At the GGA-PBE level, a two-dimensional structure of WZrTiS₆ shows a density of electronic states g(E) within roughly 0.2 eV on either side of the Fermi level of 0.596 states/eV per atom. At the SCAN level, NiAs-type platinum monobismuthide (P6₃/mmc) (remark: doubtful) shows a density of electronic states g(E) within roughly 0.2 eV on either side of the Fermi level of 0.443 states/eV per atom. According to PBEsol+SOC, NbMoC₂ (Pmm2) ((001) in-plane biaxial strain of +1%) has a density of electronic states g(E) within roughly 0.2 eV on either side of the Fermi level of 0.642 states/eV per atom and a mean carrier speed at the Fermi energy of 3.578 10⁵ m/s. According to GGA-PBEsol, Ta₃Ge₂Si (P3̄m1) has a density of electronic states g(E) within roughly 0.2 eV on either side of the Fermi level of 0.655 states/eV per atom. At the revTPSS level, PdAu₃Sn (P3m1) ((0001) in-plane biaxial strain of -1.5%) shows a density of electronic states g(E) within roughly 0.2 eV on either side of the Fermi level of 0.434 states/eV per atom. According to revPBE, ruthenia (RuO₂) (P4₂/mnm) has a density of electronic states g(E) within roughly 0.2 eV on either side of the Fermi level of 0.560 states/eV per atom. According to rSCAN, ordered Zr₀.₅Ti₀.₅Si₂ (F222) has a density of electronic states g(E) within roughly 0.2 eV on either side of the Fermi level of 0.334 states/eV per atom. According to LDA, MoVS₂Se₂ (P6̄m2) (using the MoReS₂Se₂ cell parameters) has a density of electronic states g(E) within roughly 0.2 eV on either side of the Fermi level of 0.548 states/eV per atom, a spin polarisation in the vicinity of the Fermi level of -22.94 % and a maximum atom-resolved spin moment of 0.345 Bohr magnetons.